First-principles data

[PBE0-D3(BJ) on r2SCAN+rVV10 geometries] amorphous Si44N62H26 (a model of SiN:H at 20 at.% H concentration), reaction Si-H + H2S → Si-SH + H2 of one molecule with one Si-H bond, one representative 1.47 Å bond, attacked Si coordinated by 1 H and 3 N, leaving H by 1 Si (remark: the glass is a bond-switching model; leaves out any barrier to the bond's final parting): calculated E_LUMO − E_HOMO at Γ for the TS cell = 5.67 eV
[PBE0-D3(BJ) on r2SCAN+rVV10 geometries] organosilicate glass (SiCOH) with CH3/Si = 2/3 (Si27C18O45H54 model), reaction Si-O + H2 → Si-H + H-O of one molecule with one Si-O bond, attack at the Si of one SiO4 unit, 1.61 Å bond taken as typical, leaving O shared by 2 Si with a bridging angle of 145° (remark: the glass is a bond-switching model): calculated HOMO–LUMO gap at Γ of the initial molecule-free cell = 7.88 eV, calculated supercell band gap at Γ with the unreacted molecule nearby = 7.97 eV, calculated E_LUMO − E_HOMO at Γ for the TS cell = 7.30 eV, calculated Eg (supercell, Γ, product state) = 7.91 eV
[PBE0-D3(BJ) on r2SCAN+rVV10 geometries] amorphous HfO2 network, reaction Hf-O + HBr → Hf-Br + H-O of one molecule with one Hf-O bond, one scissile bond of 2.21 Å selected for a low-lying transition state, with 7 O around the target Hf and 3 Hf around the leaving O, whose other bonds are at 93° and 122° to it (remark: a learned potential made the glass; the molecule splits at another bond first; the attacked bond doesn't fully break): calculated Eg (supercell, Γ, product state) = 5.58 eV
[PBE0-D3(BJ) on r2SCAN+rVV10 geometries] amorphous Si2N2O network, reaction Si-O + NH3 → Si-NH2 + H-O of one molecule with one Si-O bond, one bond chosen for a low TS, 1.63 Å long, coordination 3 O + 1 N at the attacked Si and 2 Si at the leaving O, angle at that O 122° (remark: a learned potential made the glass; the attacked bond doesn't fully break): calculated E_LUMO − E_HOMO at Γ for the TS cell = 5.94 eV, calculated Eg (supercell, Γ, product state) = 5.87 eV
[PBE0-D3(BJ) on r2SCAN+rVV10 geometries] densified a-SiO2, reaction Si-O + H2O → Si-OH + H-O of one molecule with one Si-O bond, for cleavage of one 1.62 Å bond selected for a low transition-state energy, where the attacked Si has 4 O neighbors and the departing O has 2 Si neighbors, with an Si–O–Si angle of 138° (remark: the glass is a bond-switching model): calculated HOMO–LUMO gap at Γ of the initial molecule-free cell = 8.34 eV, calculated supercell band gap at Γ with the unreacted molecule nearby = 7.72 eV, calculated E_LUMO − E_HOMO at Γ for the TS cell = 8.07 eV, calculated Eg (supercell, Γ, product state) = 8.07 eV
[PBE0-D3(BJ) on r2SCAN+rVV10 geometries] organosilicate glass (SiCOH) with CH3/Si = 1 (Si22C22O33H66 model), reaction Si-CH3 + H2O → Si-OH + CH4 of one molecule with one Si-CH3 bond, scissile bond of 1.83 Å chosen to give a low-energy product, attacked Si center bearing 3 O and 1 C, departing C bearing 3 H and 1 Si, angled 108°, 111° and 113° from that bond (remark: the glass is a bond-switching model): calculated HOMO–LUMO gap at Γ of the initial molecule-free cell = 7.66 eV, calculated supercell band gap at Γ with the unreacted molecule nearby = 7.62 eV, calculated E_LUMO − E_HOMO at Γ for the TS cell = 7.43 eV, calculated Eg (supercell, Γ, product state) = 7.62 eV
[PBE0-D3(BJ) on r2SCAN+rVV10 geometries] hydrogenated amorphous silicon carbonitride (a-SiCN:H, 39 at.% H, Si36N22C28H54 cell), reaction Si-H + HF → Si-F + H2 of one molecule with one Si-H bond, one representative 1.49 Å bond, attacked Si coordinated by 1 H and 3 C, leaving H by 1 Si (remark: the glass is a bond-switching model): calculated HOMO–LUMO gap at Γ of the initial molecule-free cell = 5.46 eV, calculated supercell band gap at Γ with the unreacted molecule nearby = 5.49 eV, calculated E_LUMO − E_HOMO at Γ for the TS cell = 5.13 eV, calculated Eg (supercell, Γ, product state) = 5.52 eV
[PBE0-D3(BJ) on r2SCAN+rVV10 geometries] a-Si:H with 10 at.% H (H12Si108 model), reaction Si-H + H2 → Si-H + H2 of one molecule with one Si-H bond, at one 1.49 Å bond picked for a low transition state, with the attacked Si bonded to 2 H and 2 Si, and the leaving H to 1 Si (remark: a learned potential made the glass): calculated HOMO–LUMO gap at Γ of the initial molecule-free cell = 2.33 eV, calculated supercell band gap at Γ with the unreacted molecule nearby = 2.33 eV, calculated Eg (supercell, Γ, product state) = 2.33 eV